## clean m-HfO2(001), surface O atom (bonded to 2 Hf; level with the adsorbate-free surface's top heavy atom) beside intact adsorbed SiMe2(NMe2)2, adsorbate coverage of 0.95 per nm²
PBEsol ΔSCF on r2SCAN+rVV10 geometries results
remark: its lab check passed, but had no case like this; the surface is metastable, as it has a lower form; a bond of the surface opens
O 1s binding energy (referenced to the vacuum level of the adsorbate-free surface, calibrated to one measured line): 535.13 eV
XPS chemical shift of O 1s from the substrate component: -1.06 eV

## TiN(111) with a full NH adlayer extending the nitrogen sublattice, O atom (bonded to C) of intact adsorbed CO, adsorbate coverage of 1.08 per nm²
PBEsol ΔSCF on r2SCAN+rVV10 geometries results
remark: its lab check passed, but had no case like this; an idealized termination; a bond of the surface opens; the hole is probably overscreened in this small cell
O 1s core-level binding energy (CLBE, Fermi-level reference, aligned to one measured peak): 533.65 eV

## (101)-oriented α-cristobalite SiO2 with a single-silanol surface concentration of 4.9 × 10¹⁴ cm⁻², O atom (in Cl3HOV; bonded to H and V; donating an H bond to O) of the adsorbed product of the step O-H* + VOCl3 → O-VCl3(OH)*, adsorbate coverage of 0.61 per nm²
PBEsol ΔSCF on r2SCAN+rVV10 geometries results
remark: its lab check passed, but had no case like this; the product may have lower forms
O 1s binding energy (referenced to the vacuum level of the adsorbate-free surface, calibrated to one measured line): 537.65 eV
XPS chemical shift of O 1s from the substrate component: -0.29 eV

## bare Cu(111) surface, O atom (in C4O4W; bonded to C; one of 4 alike) of the adsorbed product of the step W(CO)5* → W(CO)4* + CO* (earlier: W(CO)6 dissociates at its bond to CO), adsorbate coverage of 1.14 per nm²
PBEsol ΔSCF on r2SCAN+rVV10 geometries results
remark: its lab check passed, but had no case like this; the product may have lower forms
O 1s core-level binding energy (CLBE, Fermi-level reference, aligned to one measured peak): 531.62 eV

## bare (010) β-Ga2O3, surface O atom (bonded to 2 Ga, and to Si of the adsorbate; level with the adsorbate-free surface's top heavy atom; one of 2 alike) beside reacted SiH2Cl2 (split into SiH2 (on O) and 2 × Cl (on Ga)), adsorbate coverage of 0.73 per nm²
HSE06 ΔSCF on r2SCAN+rVV10 geometries results
remark: its lab check passed, but had no case like this; the surface is metastable, as it has a lower form; other products may be lower
O 1s binding energy (referenced to the vacuum level of the adsorbate-free surface, calibrated to one measured line): 537.81 eV
XPS chemical shift of O 1s from the substrate component: 1.52 eV

## amorphous HfO2 between Ti3AlC(001) electrodes, O atom (bonded to 1 Ti at 2.00 Å and 2 Hf at 2.00 to 2.04 Å; 4.1 Å from the defect's centre; 2.0 Å into the amorphous HfO2 from the electrode's outer plane) at a C vacancy (2.0 Å into the electrode from the electrode's outer plane) in a stack
LAK ΔSCF on r2SCAN geometries results
remark: atoms' shifts narrowly missed their lab check; one small model of the interface; the stack's own moments are left out; the oxide's binding energies are probably too high
O 1s XPS peak position in binding energy (E_F = 0, calibrated to one measured peak): 530.74 eV

## amorphous InGaZnO4 with 6.9 OH per nm², surface O atom (bonded to H and Ga, and to Ga of the adsorbate; donating an H bond to O; 1.7 Å below the adsorbate-free surface's top heavy atom) beside the adsorbed product of the step O-Ga(NMe2)2* + H2O → O-Ga(NMe2)(OH)* + HNMe2 (earlier: Ga(NMe2)3 monomer binds at O-H and loses NMe2 as HNMe2), coverage 0.86 per nm²
HSE06 ΔSCF on r2SCAN+rVV10 geometries results
remark: its lab check passed, but had no case like this; one small patch, and a learned potential made the glass; the surface is metastable, as it has a lower form; the product may have lower forms
O 1s binding energy (referenced to the vacuum level of the adsorbate-free surface, calibrated to one measured line): 536.21 eV
XPS chemical shift of O 1s from the substrate component: 1.68 eV

## clean (111)-oriented Cu2O surface, surface O atom (bonded to Cu, and to C and Zn of the adsorbate; 1.1 Å above the adsorbate-free surface's top heavy atom) beside reacted ZnEt2 (split into C2H5Zn (on Cu and O) and C2H5O (with O from the slab, with no bond to the surface)), adsorbate coverage of 0.81 per nm²
r2SCAN ΔSCF on r2SCAN+rVV10 geometries results
remark: its lab check passed, but had no case like this; another termination may be more stable; the surface is metastable, as it has a lower form; includes a rearrangement of the slab; other products may be lower
O 1s binding energy (referenced to the vacuum level of the adsorbate-free surface, calibrated to one measured line): 536.62 eV
XPS chemical shift of O 1s from the substrate component: 0.89 eV
O 1s CLS in the initial-state approximation, relative to the substrate peak: -0.18 eV
relaxation contribution to the O 1s chemical shift with respect to the substrate peak: 1.07 eV

## hydroxylated wurtzite ZnO(10-10), with 3.0 terminal OH, 3.0 bridging OH and 3.0 H2O per nm², surface O atom (bonded to 3 Zn, and to Mg of the adsorbate; 1.4 Å below the adsorbate-free surface's top heavy atom) beside the adsorbed product of the step O-H* + MgCp2 → O-Mg(C5H5)* + CpH, coverage 0.75 per nm²
HSE06 ΔSCF on r2SCAN+rVV10 geometries results
remark: its lab check passed, but had no case like this; the product may have lower forms
O 1s binding energy (referenced to the vacuum level of the adsorbate-free surface, calibrated to one measured line): 535.07 eV
XPS chemical shift of O 1s from the substrate component: 0.12 eV

## bare anatase TiO2(101), surface O atom (bonded to O and 2 Ti; 1.8 Å below the adsorbate-free surface's top heavy atom; one of 2 alike) beside reacted XeF2 (split into Xe (with no bond to the surface) and 2 × F (on Ti)), coverage 0.86 per nm²
r2SCAN ΔSCF on r2SCAN+rVV10 geometries results
remark: its lab check passed, but had no case like this; other products may be lower; less sure, as electrons probably drifted into a level that the hole pulls down
O 1s binding energy (referenced to the vacuum level of the adsorbate-free surface, calibrated to one measured line): 537.92 eV
XPS chemical shift of O 1s from the substrate component: 2.34 eV
relaxation contribution to the O 1s chemical shift with respect to the substrate peak: 0.66 eV

## bare Pd(111) surface, O atom (in C5MoO5; bonded to C; O-C 1.14 Å) of reacted Mo(CO)6 (split into C5MoO5 (on Pd) and CO (on Pd)), adsorbate coverage of 0.95 per nm²
r2SCAN ΔSCF on r2SCAN+rVV10 geometries results
remark: its lab check passed, but had no case like this; other products may be lower; a charge-transfer final state, so the main line may lie higher
O 1s core-level binding energy (CLBE, Fermi-level reference, aligned to one measured peak): 532.20 eV

## monoclinic ZrO2(-111) hydroxylated to 4.5 bridged OH groups/nm², surface O atom (bonded to Zr, and to B of the adsorbate; accepting an H bond from O; 0.3 Å above the adsorbate-free surface's top heavy atom) beside the adsorbed product of the step O-H* + BCl3 → O-BCl2* + HCl, adsorbate coverage of 0.75 per nm²
PBEsol ΔSCF on r2SCAN+rVV10 geometries results
remark: its lab check passed, but had no case like this; the product may have lower forms
O 1s binding energy (referenced to the vacuum level of the adsorbate-free surface, calibrated to one measured line): 534.99 eV
XPS chemical shift of O 1s from the substrate component: 0.16 eV

## amorphous ZrO2 layer between (001)-oriented TiN electrodes with an additional 5.2 oxygen atoms per square nanometre, added O atom (bonded to 5 Ti at 2.00 to 2.31 Å; in the electrode's outer plane) at O on N's site (in the electrode's outer plane) in a stack
PBEsol ΔSCF on r2SCAN geometries results
remark: atoms' shifts narrowly missed their lab check; one small model of the interface; the oxide's binding energies are probably too high
O 1s XPS peak position in binding energy (E_F = 0, calibrated to one measured peak): 530.53 eV

## hydroxylated α-Al2O3(0001), with 15.3 bridging OH per nm², surface O atom (bonded to 2 Al, and to Ta of the adsorbate; accepting an H bond from O; level with the adsorbate-free surface's top heavy atom) beside the adsorbed product of the step O-H* + Ta(NtBu)(NEt2)3 → O-Ta(NtBu)(NEt2)2* + HNEt2, coverage 0.73 per nm²
PBEsol ΔSCF on r2SCAN+rVV10 geometries results
remark: its lab check passed, but had no case like this; the product may have lower forms
O 1s binding energy (referenced to the vacuum level of the adsorbate-free surface, calibrated to one measured line): 533.76 eV
XPS chemical shift of O 1s from the substrate component: -0.58 eV

## hydroxylated (0001) slab of hexagonal La2O3 (OH coverage: 10.0 nm⁻²), O atom (in AlClHO; bonded to H and Al; accepting an H bond from O) of the adsorbed product of the step O-AlMeCl* + H2O → O-AlCl(OH)* + CH4 (earlier: AlMe2Cl monomer binds at O-H and loses Me as CH4), adsorbate coverage of 0.83 per nm²
PBEsol ΔSCF on r2SCAN+rVV10 geometries results
remark: its lab check passed, but had no case like this; one of several forms of this termination; the surface is metastable, as it has a lower form; the product may have lower forms; a little less sure, as it converged slowly
O 1s binding energy (referenced to the vacuum level of the adsorbate-free surface, calibrated to one measured line): 535.61 eV

## amorphous Al2O3 between W(110) electrodes with 6.2 more O per nm², O atom (bonded to 3 Al at 1.78 to 1.92 Å; 2.5 Å from the defect's centre; 3.7 Å into the amorphous Al2O3 from the electrode's outer plane) at an O vacancy (1.4 Å outside the electrode's outer plane) in a stack
PBEsol ΔSCF on r2SCAN geometries results
remark: atoms' shifts narrowly missed their lab check; one small model of the interface; the stack has a lower, rebuilt form; the oxide's binding energies are probably too high
O 1s XPS peak position in binding energy (E_F = 0, calibrated to one measured peak): 532.05 eV